Within a collision-limit estimate on r²SCAN-D4//PBE0-D3(BJ), the gas-phase reaction TiF3Cl → TiF2Cl + F (remark: not checked against measurements) is found to have a log10 of an upper bound on the high-pressure rate constant in s⁻¹ at 200 °C of -45.5, a log10 of an upper bound on the high-pressure rate constant in s⁻¹ at 300 °C of -34.5 and a log10 of an upper bound on the high-pressure rate constant in s⁻¹ at 400 °C of -26.8.
the gas-phase reaction MgF → Mg + F was studied in a collision-limit estimate on ωB97M-V//PBE0-D3(BJ) (remark: not checked against measurements), where its log10 of an upper bound on the high-pressure rate constant in s⁻¹ at 200 °C equals -31.2, its log10 of an upper bound on the high-pressure rate constant in s⁻¹ at 300 °C equals -23.2 and its log10 of an upper bound on the high-pressure rate constant in s⁻¹ at 400 °C equals -17.6.
the gas-phase reaction GeH3Me → GeH2Me + H was studied in a collision-limit estimate on ωB97M-V//PBE0-D3(BJ) (remark: not checked against measurements), where its log10 of an upper bound on the high-pressure rate constant in s⁻¹ at 200 °C equals -21.6, its log10 of an upper bound on the high-pressure rate constant in s⁻¹ at 300 °C equals -14.8 and its log10 of an upper bound on the high-pressure rate constant in s⁻¹ at 400 °C equals -10.0.
the gas-phase reaction GaMe2(NHEt) → GaMe2 + NHEt was studied in a collision-limit estimate on r²SCAN-D4//PBE0-D3(BJ) (remark: not checked against measurements), where its log10 of an upper bound on the high-pressure rate constant in s⁻¹ at 200 °C equals -18.2, its log10 of an upper bound on the high-pressure rate constant in s⁻¹ at 300 °C equals -11.7 and its log10 of an upper bound on the high-pressure rate constant in s⁻¹ at 400 °C equals -7.1.
Within a collision-limit estimate on r²SCAN-D4//PBE0-D3(BJ), the gas-phase reaction AlMe2(OtBu) → AlMe(OtBu) + Me (remark: not checked against measurements) is found to have a log10 of an upper bound on the high-pressure rate constant in s⁻¹ at 200 °C of -16.9, a log10 of an upper bound on the high-pressure rate constant in s⁻¹ at 300 °C of -10.8 and a log10 of an upper bound on the high-pressure rate constant in s⁻¹ at 400 °C of -6.5.
the gas-phase reaction AlMeCl2(NH2Me) → AlMeCl2 + MeNH2 was studied in a collision-limit estimate on ωB97M(2)//PBE0-D3(BJ) (remark: not checked against measurements), where its log10 of an upper bound on the high-pressure rate constant in s⁻¹ at 200 °C equals 1.7, its log10 of an upper bound on the high-pressure rate constant in s⁻¹ at 300 °C equals 4.6 and its log10 of an upper bound on the high-pressure rate constant in s⁻¹ at 400 °C equals 6.5.
the gas-phase reaction Ru(thd)2(CO)2 → Ru(thd)(CO)2 + thd (thd: 2,2,6,6-tetramethyl-3,5-heptanedionato) was studied in a collision-limit estimate on ωB97M-V//PBE0-D3(BJ) (remark: not checked against measurements), where its log10 of an upper bound on the high-pressure rate constant in s⁻¹ at 200 °C equals -13.9, its log10 of an upper bound on the high-pressure rate constant in s⁻¹ at 300 °C equals -7.5 and its log10 of an upper bound on the high-pressure rate constant in s⁻¹ at 400 °C equals -3.0.
the gas-phase reaction HfCl2(NMe2)2 → HfCl(NMe2)2 + Cl was studied in a collision-limit estimate on PBE0-D3(BJ) (remark: not checked against measurements), where its log10 of an upper bound on the high-pressure rate constant in s⁻¹ at 200 °C equals -40.8, its log10 of an upper bound on the high-pressure rate constant in s⁻¹ at 300 °C equals -30.8 and its log10 of an upper bound on the high-pressure rate constant in s⁻¹ at 400 °C equals -23.7.
the gas-phase reaction SiH3(OiPr) → SiH2(OiPr) + H was studied in a collision-limit estimate on CCSD(T)//PBE0-D3(BJ) (remark: not checked against measurements), where its log10 of an upper bound on the high-pressure rate constant in s⁻¹ at 200 °C equals -25.9, its log10 of an upper bound on the high-pressure rate constant in s⁻¹ at 300 °C equals -18.5 and its log10 of an upper bound on the high-pressure rate constant in s⁻¹ at 400 °C equals -13.2.
the gas-phase reaction Ti(OMe)4(NH3) → Ti(OMe)4 + NH3 was studied in a collision-limit estimate on ωB97M-V//PBE0-D3(BJ) (remark: not checked against measurements; at the collision or kT/h limit), where its log10 of an upper bound on the high-pressure rate constant in s⁻¹ at 400 °C equals 13.1.
the gas-phase reaction BH2(OtBu) → BH(OtBu) + H was studied in a collision-limit estimate on r²SCAN-D4//PBE0-D3(BJ) (remark: not checked against measurements), where its log10 of an upper bound on the high-pressure rate constant in s⁻¹ at 200 °C equals -28.3, its log10 of an upper bound on the high-pressure rate constant in s⁻¹ at 300 °C equals -20.4 and its log10 of an upper bound on the high-pressure rate constant in s⁻¹ at 400 °C equals -14.8.
the gas-phase reaction Rh(allyl)(CO)3 → Rh(CO)3 + allyl was studied in a collision-limit estimate on ωB97M-V//PBE0-D3(BJ) (remark: not checked against measurements), where its log10 of an upper bound on the high-pressure rate constant in s⁻¹ at 200 °C equals -5.0, its log10 of an upper bound on the high-pressure rate constant in s⁻¹ at 300 °C equals -0.6 and its log10 of an upper bound on the high-pressure rate constant in s⁻¹ at 400 °C equals 2.5.
the gas-phase reaction [CaBr2]2 → 2 CaBr2 was studied in a collision-limit estimate on PBE0-D3(BJ) (remark: not checked against measurements), where its log10 of an upper bound on the high-pressure rate constant in s⁻¹ at 200 °C equals -5.3, its log10 of an upper bound on the high-pressure rate constant in s⁻¹ at 300 °C equals -1.3 and its log10 of an upper bound on the high-pressure rate constant in s⁻¹ at 400 °C equals 1.4.
Within a collision-limit estimate on PBE0-D3(BJ), the gas-phase reaction Hf(tBu)(OMe)3 → Hf(OMe)3 + tBu (remark: not checked against measurements) is found to have a log10 of an upper bound on the high-pressure rate constant in s⁻¹ at 200 °C of -6.4, a log10 of an upper bound on the high-pressure rate constant in s⁻¹ at 300 °C of -1.5 and a log10 of an upper bound on the high-pressure rate constant in s⁻¹ at 400 °C of 1.9.
the gas-phase reaction [GaFCl2]2 → 2 GaFCl2 was studied in a collision-limit estimate on r²SCAN-D4//PBE0-D3(BJ) (remark: not checked against measurements), where its log10 of an upper bound on the high-pressure rate constant in s⁻¹ at 200 °C equals 1.7, its log10 of an upper bound on the high-pressure rate constant in s⁻¹ at 300 °C equals 4.9 and its log10 of an upper bound on the high-pressure rate constant in s⁻¹ at 400 °C equals 7.1.
Within a collision-limit estimate on CCSD(T)//PBE0-D3(BJ), the gas-phase reaction SbMe2(OEt) → SbMe2 + OEt (remark: not checked against measurements) is found to have a log10 of an upper bound on the high-pressure rate constant in s⁻¹ at 200 °C of -13.3, a log10 of an upper bound on the high-pressure rate constant in s⁻¹ at 300 °C of -7.6 and a log10 of an upper bound on the high-pressure rate constant in s⁻¹ at 400 °C of -3.6.
Within a collision-limit estimate on ωB97M-V//PBE0-D3(BJ), the gas-phase reaction GaMe2Br → GaMe2 + Br (remark: not checked against measurements) is found to have a log10 of an upper bound on the high-pressure rate constant in s⁻¹ at 200 °C of -26.5, a log10 of an upper bound on the high-pressure rate constant in s⁻¹ at 300 °C of -19.0 and a log10 of an upper bound on the high-pressure rate constant in s⁻¹ at 400 °C of -13.7.
the gas-phase reaction [Pb(OEt)2]2 → 2 Pb(OEt)2 was studied in a collision-limit estimate on ωB97M-V//PBE0-D3(BJ) (remark: not checked against measurements), where its log10 of an upper bound on the high-pressure rate constant in s⁻¹ at 200 °C equals -0.1, its log10 of an upper bound on the high-pressure rate constant in s⁻¹ at 300 °C equals 3.4 and its log10 of an upper bound on the high-pressure rate constant in s⁻¹ at 400 °C equals 5.8.
Within a collision-limit estimate on ωB97M-V//PBE0-D3(BJ), the gas-phase reaction PCl2(NiPr2) → PCl2 + NiPr2 (remark: not checked against measurements) is found to have a log10 of an upper bound on the high-pressure rate constant in s⁻¹ at 200 °C of -13.3, a log10 of an upper bound on the high-pressure rate constant in s⁻¹ at 300 °C of -7.5 and a log10 of an upper bound on the high-pressure rate constant in s⁻¹ at 400 °C of -3.4.
Within a collision-limit estimate on CCSD(T)//PBE0-D3(BJ), the gas-phase reaction SeHEt → SeH + Et (remark: not checked against measurements) is found to have a log10 of an upper bound on the high-pressure rate constant in s⁻¹ at 200 °C of -10.8, a log10 of an upper bound on the high-pressure rate constant in s⁻¹ at 300 °C of -5.8 and a log10 of an upper bound on the high-pressure rate constant in s⁻¹ at 400 °C of -2.3.
the gas-phase reaction Rh(EtCp)(cod) → Rh(cod) + EtCp (cod: 1,5-cyclooctadiene) was studied in a collision-limit estimate on PBE0-D3(BJ) (remark: not checked against measurements), where its log10 of an upper bound on the high-pressure rate constant in s⁻¹ at 200 °C equals -20.3, its log10 of an upper bound on the high-pressure rate constant in s⁻¹ at 300 °C equals -13.0 and its log10 of an upper bound on the high-pressure rate constant in s⁻¹ at 400 °C equals -7.9.
the gas-phase reaction InHI2 → InHI + I was studied in a collision-limit estimate on CCSD(T)//PBE0-D3(BJ) (remark: not checked against measurements), where its log10 of an upper bound on the high-pressure rate constant in s⁻¹ at 200 °C equals -13.4, its log10 of an upper bound on the high-pressure rate constant in s⁻¹ at 300 °C equals -8.2 and its log10 of an upper bound on the high-pressure rate constant in s⁻¹ at 400 °C equals -4.5.
the gas-phase reaction PEt → P + Et was studied in a collision-limit estimate on ωB97M-V//PBE0-D3(BJ) (remark: not checked against measurements), where its log10 of an upper bound on the high-pressure rate constant in s⁻¹ at 200 °C equals -12.0, its log10 of an upper bound on the high-pressure rate constant in s⁻¹ at 300 °C equals -7.0 and its log10 of an upper bound on the high-pressure rate constant in s⁻¹ at 400 °C equals -3.4.
Within a collision-limit estimate on r²SCAN-D4//PBE0-D3(BJ), the gas-phase reaction Si(NMe2)3(SMe) → Si(NMe2)3 + SMe (remark: not checked against measurements) is found to have a log10 of an upper bound on the high-pressure rate constant in s⁻¹ at 200 °C of -19.3, a log10 of an upper bound on the high-pressure rate constant in s⁻¹ at 300 °C of -12.5 and a log10 of an upper bound on the high-pressure rate constant in s⁻¹ at 400 °C of -7.8.